DFT results

We ran r2SCAN+rVV10 on Br2 Ca2 O2 Zn1 (I4/mmm, No. 139) and found that its monolayer thickness excluding van der Waals radii is 5.79 Å, its monolayer strain on release from the crystal is -0.4 %, its stacking period per layer in the parent crystal is 8.26 Å and its shortest distance between atoms in adjacent layers is 3.78 Å. When an excess electron self-trapped as a small polaron in NASICON-type SrZr4(PO4)6 is calculated with r2SCAN, the EST is 0.99 eV, the trap level below the conduction band edge is 2.15 eV and the structural distortion energy ΔE_dist is 1.16 eV. When fluorine replacing selenium (FSe) in Ag2 Cd1 S2 Se2 Si1 (C2, No. 5) is calculated with HSE06, the (−1/+1) defect level above the top of the valence band is 1.39 eV and the (−1/+1) defect level below the bottom of the conduction band is 0.33 eV. When a native oxygen interstitial (O_i) in fergusonite lanthanum orthoniobate (C2/c, No. 15) is calculated with r2SCAN with HSE06 band edges (remark: further charges may be stable), the zero-phonon transition energy for electron capture by the q = 0 defect is 2.83 eV and the lattice reorganization energy λ (e⁻ capture, initial q = 0) is 2.53 eV. When an oxygen vacancy defect (VO) in praseodymium indate (Pnma, No. 62) (Wyckoff position 8d at (0.2, 0.56, 0.69)) is calculated with DD-RSH-CAM (remark: further charges may be stable; 4f levels left out), the (+1/+2) defect level above the top of the valence band is 3.41 eV, the (+1/+2) defect level below the bottom of the conduction band is 1.83 eV, the (0/+1) defect level above the top of the valence band is 3.45 eV and the (0/+1) defect level below the bottom of the conduction band is 1.79 eV. When a B12 Cl1 Cs3 H12(10-11) slab (R-3m, No. 166) (terminated by half a plane of Cs2Cl, with H beneath) is calculated with r2SCAN, the shift of the outer Cs atoms toward the vacuum, relative to the slab midplane is -0.30 Å and the shift of the outer Cl atoms toward the vacuum, relative to the slab midplane is 0.09 Å. We ran r2SCAN+rVV10 on C12H10Li2N4O10 (P21/m, No. 11) and found that its monolayer thickness excluding van der Waals radii is 8.97 Å, its stacking period per layer in the parent crystal is 8.25 Å and its shortest distance between atoms in adjacent layers is 2.08 Å. When nickel replacing yttrium (NiY) in lanthanum yttrium oxide (LaY7O12) (C2/c, No. 15) (Wyckoff site 8f, x = 0.22, y = 0.25, z = 0.72) is calculated with r2SCAN with HSE06 band edges, the unpaired-spin count for q = -3 is 0.00. When the (100) surface of CaAuIn intermetallic (Pnma, No. 62) (In-terminated, with Au beneath) is calculated with r2SCAN, the electron work function is 4.13 eV. When sulfur replacing oxygen (SO) in bismuthyl iodate (Pca21, No. 29) (Wyck. 4a, frac. coords. 0.15 0.7 0.23) is calculated with DD-RSH-CAM, the (+2/+4) defect level above the top of the valence band is 1.86 eV, the (+2/+4) defect level below the bottom of the conduction band is 2.36 eV, the (0/+2) defect level above the top of the valence band is 2.63 eV and the (0/+2) defect level below the bottom of the conduction band is 1.59 eV. When a Se1 Sr3 Te2(10-11) slab (P-3m1, No. 164) (terminated by half a plane of Se, with Sr beneath) is calculated with r2SCAN+rVV10, the shift of the outer Se atoms toward the vacuum, relative to the slab midplane is -0.20 Å. When the (100) surface of magnesium cadmium zinc oxide (Mg14CdZnO16) (Pmmm, No. 47) (Mg6CdZnO8-terminated, with Mg8O8 beneath, from the bulk band edges) is calculated with HSE06, the E_vac − E_CBM is 0.48 eV. When a statistically disordered mixed crystal of GaSb0.489As0.511 (F-43m, No. 216) is calculated with HSE06, the bandgap calculated with spin–orbit coupling (SOC) is 0.73 eV and the theoretical bandgap bowing coefficient b is 1.12 eV. We ran r2SCAN+rVV10 on a neutral La vacancy in La2NiBi (Pnma) (site 4c at 0.28 0.25 0.95, La-rich) and found that its ΔEf is 2.78 eV. We ran HSE06 on a chalcopyrite BeSiAs2(110) slab (I-42d, No. 122) (BeSiAs2-terminated, with BeSiAs2 beneath, from the bulk band edges) and found that its valence band maximum below the vacuum level is 5.55 eV. When lithium replacing mercury (LiHg) in barium mercury selenide (BaHgSe2) (Pmc21, No. 26) (site multiplicity 2, Wyckoff letter b, coordinates 0.5, 0.14, 0.51) is calculated with r2SCAN+rVV10 with HSE06 band edges, the (0/+1) defect level above the top of the valence band is 0.36 eV, the (0/+1) defect level below the bottom of the conduction band is 1.21 eV, the (−1/0) defect level above the top of the valence band is 0.45 eV and the (−1/0) defect level below the bottom of the conduction band is 1.11 eV. We ran r2SCAN with HSE06 band edges on a tantalum vacancy defect (VTa) in holmium orthotantalate (C2/c, No. 15) (remark: 4f levels left out) and found that its (−1/0) defect level above the top of the valence band is 2.04 eV, its (−1/0) defect level below the bottom of the conduction band is 3.68 eV, its (−2/−1) defect level above the top of the valence band is 2.54 eV and its (−2/−1) defect level below the bottom of the conduction band is 3.17 eV. We ran r2SCAN+rVV10 on a self-trapped hole (STH) in Na3As-type trirubidium antimonide and found that its EST is 0.02 eV. When a Cu1 Ga1 Se1 Te1(011) slab (I212121, No. 24) (Cu-terminated, with Te beneath, from the bulk band edges) is calculated with HSE06, the E_vac − E_CBM is 4.04 eV. When a complex of an indium vacancy defect and lithium replacing zinc (VIn–LiZn) in indium gallium zinc oxide (P2/m, No. 10) (ordered alloy phase) is calculated with HSE06 (remark: the host may rearrange around Li_Zn–v_In(-1); Li_Zn–v_In can rearrange into a lower defect; the host may rearrange around v_In(0)), the Eb for Li_Zn^-1 + Vac_In^0 → (Li_Zn–Vac_In)^-1 (positive if bound) is 0.52 eV. When nitrogen replacing sulfur (NS) in ordered Cd0.5Zn0.5S (P-4m2, No. 115) is calculated with r2SCAN with HSE06 band edges, the emission linewidth at 300 K for electron capture by the 0 charge state is 0.30 eV. We ran HSE06 on a complex of zirconium replacing aluminum and chlorine replacing oxygen (ZrAl–ClO) in corundum (aluminum(III) oxide) (remark: shallow levels aren't counted) and found that its highest thermodynamically stable charge state is 2 e. When the (10-11) surface of lanthanum zirconium nickel germanide (LaZrNi2Ge2) (P-3m1, No. 164) (terminated by half a plane of Zr, with Ni beneath) is calculated with r2SCAN, the γ_surf is 1.56 J/m². We ran r2SCAN on a Bi6 O12 Te1(14-50) slab (R-3, No. 148) (terminated by 2 Bi (out of Bi6TeO4), with 2 O, 2 O, Bi4TeO4 (out of Bi6TeO4) and 2 O beneath) and found that its theoretical surface band gap is 2.91 eV.